DFT results

HfZrO4 in Pc, Al on Hf's site next to N on O's site, polar orthorhombic phase, Hf and Zr in alternate (001) planes, charge +3, at a 3-fold site of O, C1 symmetry
functional: PBEsol at r²SCAN's lattice
interatomic distance d_N–O from the defect N, averaged over 2 adjacent O atoms: 1.345 Å
interatomic distance d_Al–O from the defect Al, averaged over 3 adjacent O atoms: 1.836 Å